Crystal  Space group  Method  Softest optical mode frequency at q = 0 (negative if unstable) [cm⁻¹]
BaMgBiF  P4/nmm  PET-MAD-S 1.6 (machine-learned potential)  54.21